crystal & space group & theory & result \\
\hline
NbMo3Co4Si4 & P1 & DFT (r2SCAN) & ΔEf -0.50 eV atom⁻¹ \\
cobalt nickel germanide Co3NiGe4 & No. 6 & DFT (r2SCAN) & incompressibility 153 GPa \\
TiTa6Fe6 & R-3m & DFT (r2SCAN) & atomic volume 14.6 Å³/atom \\
platinum titanium sulfide Pt2TiS6 & No. 164 & r2SCAN+rVV10 & magnetization M 0.00 Bohr magnetons per atom \\